Computed values

LDA gives a 2D slab of stibnite (antimony trisulfide) (3-layer) an ionization energy of 5.55 eV.
vdW-DF-cx predicts that a 2D slab of molybdenum trioxide-II (1-layer-thick film) has an ionization energy of 8.36 eV. Measurements on MoO3 (Pnma) find an ionisation energy of 9.5 eV.
AM05 predicts that the (010) surface of AlGaAs₂ (Cm, No. 8) (thickness t = 9.9 Å) has an ionization energy of 5.14 eV.
optB88-vdW predicts that a sheet of W2Se3S (Cm) (2 layers) (remark: doubtful) has an ionization energy of 4.85 eV.
LDA gives a 2D slab of SnGeSe₂ (P2₁/m, No. 11) (2-layer) an ionization energy of 4.96 eV.
PBEsol predicts that the (001) surface of GeSiO₄ (P-42₁m, No. 113) (thickness t = 11.1 Å) has an ionization energy of 6.43 eV.
PBE+D3 gives the (0001) surface of InCu₃O₂ (R-3m, No. 166) (thickness t = 13.0 Å) an ionization energy of 4.32 eV.
LDA predicts that a 2D slab of GeSb₂Se₂Te₂ (R3m, No. 160) (1-layer-thick film) (remark: doubtful) has an ionization energy of 5.91 eV.
PBEsol gives the (010) surface of Y2Hf2O7 (C2/m) (9.4 Å film) an ionization energy of 5.77 eV.
LDA gives a 2D slab of Janus SnSSe (2-layer) (remark: doubtful) an ionization energy of 6.05 eV.
r²SCAN+D3(BJ) gives a 2D slab of BiSbS₃ (R3m, No. 160) (1-layer-thick film) (remark: doubtful) an ionization energy of 6.23 eV.
HSE06 predicts that a 2D slab of α-gallium germanium telluride (1-layer-thick film) has an ionization energy of 5.35 eV.
HSE06 gives the (0001) surface of AlP (aluminum phosphide) (R-3m, No. 166) (thickness t = 6.6 Å) an ionization energy of 6.08 eV.
r²SCAN+rVV10 predicts that the (11-20) surface of PbSnSTe (R3m, No. 160) (thickness t = 8.6 Å) has an ionization energy of 4.66 eV.
PBE0@PBE predicts that the (111) surface of antifluorite lithium selenide (thickness t = 13.7 Å) has an ionization energy of 5.55 eV.
PBE+D3(BJ) gives a 2D slab of AlB₃N₂P₂ (Cm, No. 8) (2-layer) (remark: doubtful) an ionization energy of 5.34 eV.
r2SCAN predicts that the (001) surface of BaAg2SnSe4 (I222) (12.9 Å film) has an ionization energy of 5.01 eV.
AM05 gives the (11-20) surface of GeSi3 (R3m) (7.8 Å film, hydrogen-capped) an ionization energy of 4.55 eV.
rev-vdW-DF2 predicts that a sheet of In3GaS4 (Cm) (1 layer) (remark: doubtful) has an ionization energy of 6.60 eV.
PBE gives the (11-20) surface of Ga₂PAs (P3m1, No. 156) (thickness t = 5.9 Å) an ionization energy of 5.44 eV.
PBE gives the (010) surface of Y2Cl3 (C2/m) (5.8 Å film) an ionization energy of 2.96 eV.
LDA gives a 2D slab of GeS₂ (germanium disulfide) (P4₂/nmc, No. 137) (4-layer) an ionization energy of 5.42 eV.
HSE06@PBE gives the (110) surface of 3C-SiC (F-43m) (7.8 Å film, hydrogen-capped) an ionization energy of 5.71 eV.
PBE+D3(BJ) predicts that a 2D slab of SnGeS₄ (P2/m, No. 10) (1-layer-thick film) has an ionization energy of 6.50 eV.
r²SCAN+D4 gives the (11-20) surface of InAlN₂ (R-3m, No. 166) (thickness t = 9.2 Å) an ionization energy of 4.61 eV.
LDA predicts that the (11-20) surface of ScYAlN3 (P3m1) (6.3 Å film) has an ionization energy of 3.64 eV.
PBE gives the (11-20) surface of rhombohedral lithium niobate (R3c, No. 161) (thickness t = 10.4 Å) an ionization energy of 6.69 eV.
LDA gives the (100) surface of ScTaO4 (I-4m2) (3.9 Å film) an ionization energy of 7.64 eV.
LDA gives a 2D slab of P-gold(I) bromide (2-layer) an ionization energy of 5.49 eV.
HSE03 predicts that the (0001) surface of YbMg₂Sb₂ (P-3m1, No. 164) (thickness t = 14.8 Å) (remark: 4f levels left out) has an ionization energy of 4.09 eV.
PBE gives a (010) thin film of InI (indium(I) iodide) (approximately 12 Å thick, with Na on the outermost In sites) an ionization energy of 4.26 eV.
TPSS gives the (100) surface of InGa₂N₃ (Cmc2₁, No. 36) (thickness t = 9.9 Å) an ionization energy of 6.01 eV.